Computed values

r²SCAN+SOC gives BSiTi₃ (Cmcm) (constrained to the Ti₃SiC lattice) a density of states within about 0.2 eV of the Fermi level of 0.610 states/eV per atom.
PBEsol gives TiMnRh2 (P4/mmm) (remark: not the ground state) a density of states within about 0.2 eV of the Fermi level of 0.791 states/eV per atom, a mean Fermi velocity of 3.454 10⁵ m/s, a spin polarisation near the Fermi level of 8.18 %, a largest spin moment on one atom of 3.415 μB, a magnetocrystalline anisotropy (positive for an easy axis) of 0.008 meV/atom and a magnetocrystalline anisotropy per volume (positive for an easy axis) of 0.088 MJ/m³.
r²SCAN predicts that a free-standing 2D crystal of SSe₃SnTi has a density of states within about 0.2 eV of the Fermi level of 0.182 states/eV per atom.
r²SCAN gives Au3AgSn3 (Cm) a density of states within about 0.2 eV of the Fermi level of 0.350 states/eV per atom.
optB88-vdW predicts that Ti2Cu3 (I4/mmm) (-0.5% biaxial strain in the (001) plane) has a density of states within about 0.2 eV of the Fermi level of 0.852 states/eV per atom, a spin polarisation near the Fermi level of -8.12 % and a largest spin moment on one atom of 0.305 μB.
LDA gives AgBaCuSb₂ (P4/nmm) a density of states within about 0.2 eV of the Fermi level of 0.383 states/eV per atom.
WC gives Au₂PdTa (Pmmn) a density of states within about 0.2 eV of the Fermi level of 0.535 states/eV per atom.
r²SCAN gives TaRuCo2 (I4/mmm) a density of states within about 0.2 eV of the Fermi level of 0.713 states/eV per atom and a mean Fermi velocity of 3.330 10⁵ m/s.
PBEsol predicts that Al₄CeIrSn₂ (P4/mmm) (remark: doubtful: the average over energy may be far from the value at the Fermi level itself, and can even change the other way) has a density of states within about 0.2 eV of the Fermi level of 1.313 states/eV per atom.
WC gives Pd₂PtW (I4/mmm) a density of states within about 0.2 eV of the Fermi level of 0.575 states/eV per atom and a mean Fermi velocity of 4.697 10⁵ m/s.
PBEsol gives GeMn₃Ta₂ (R3̄m) (parallel spins) a density of states within about 0.2 eV of the Fermi level of 0.925 states/eV per atom, a spin polarisation near the Fermi level of 58.02 % and a largest spin moment on one atom of 1.087 μB.
PBEsol gives Ge₂Pb₃Sn₅ (R3m) (remark: doubtful) a density of states within about 0.2 eV of the Fermi level of 0.250 states/eV per atom.
LDA predicts that Br₅IrTl₂ (P4/mmm) (remark: doubtful) has a density of states within about 0.2 eV of the Fermi level of 0.561 states/eV per atom.
TASK predicts that In3Ga2P2Bi3 (R3m) has a density of states within about 0.2 eV of the Fermi level of 0.095 states/eV per atom.
r²SCAN+rVV10 gives PtSn₂Te₆ (P3̄m1) ((101̄0)-plane biaxial strain: -3.6%, cell clamped out of plane) a density of states within about 0.2 eV of the Fermi level of 0.402 states/eV per atom and a mean in-plane stress, positive in tension of -3.604 GPa.
HSE06 gives Mo₇Nb (P4/mmm) (pressure: 20 GPa) a density of states within about 0.2 eV of the Fermi level of 0.385 states/eV per atom.
PBEsol gives Ti5In2 (C2/m) (-3% uniaxial strain along [001], other dimensions held) a density of states within about 0.2 eV of the Fermi level of 1.026 states/eV per atom, an energy relative to the unstrained cell of 11.29 meV/atom and a uniaxial stress, positive in tension of -5.760 GPa.
r²SCAN gives AuNi₃SbSn₂ (Cm) ((001) biaxial strain, ε = +3%) a density of states within about 0.2 eV of the Fermi level of 0.460 states/eV per atom, an energy relative to the unstrained cell of 15.52 meV/atom and a mean in-plane stress, positive in tension of 4.608 GPa.
mBEEF gives Ti2FeCo (P4/mmm) (remark: doubtful) a density of states within about 0.2 eV of the Fermi level of 0.497 states/eV per atom, a mean Fermi velocity of 4.392 10⁵ m/s, a spin polarisation near the Fermi level of 49.48 % and a largest spin moment on one atom of 1.331 μB.
PBEsol predicts that In₂O₄SiZn (C2/m) ((001)-plane biaxial strain: +4.5%, cell clamped out of plane) has a density of states within about 0.2 eV of the Fermi level of 0.059 states/eV per atom, an energy relative to the unstrained cell of 49.08 meV/atom and a mean in-plane stress, positive in tension of 12.88 GPa.
LDA predicts that FePdS₂ (P6̄m2) (pressure: 4 GPa) has a density of states within about 0.2 eV of the Fermi level of 0.811 states/eV per atom, a mean Fermi velocity of 2.917 10⁵ m/s and a largest spin moment on one atom of 0.000 μB.
PBEsol gives CoS (I4/m) a density of states within about 0.2 eV of the Fermi level of 0.695 states/eV per atom.
r²SCAN gives Sc4BiS3 (I4/mmm) (-2% uniaxial strain along [110]) a density of states within about 0.2 eV of the Fermi level of 0.465 states/eV per atom, an energy relative to the unstrained cell of 2.713 meV/atom and a uniaxial stress, positive in tension of -2.103 GPa.
optB86b-vdW gives Ni₃Zn (I4/mmm) (remark: doubtful: the average over energy may be far from the value at the Fermi level itself, and can even change the other way) a density of states within about 0.2 eV of the Fermi level of 1.235 states/eV per atom.